{"compound": "cubic CaLa3Se4", "space_group": "Pm-3m", "system": "neutral Ca monovacancy, 32-atom host supercell", "method": "DFT-PBEsol", "remark": "doubtful", "density of states within about 0.4 eV of the Fermi level [states/eV per atom]": 0.463}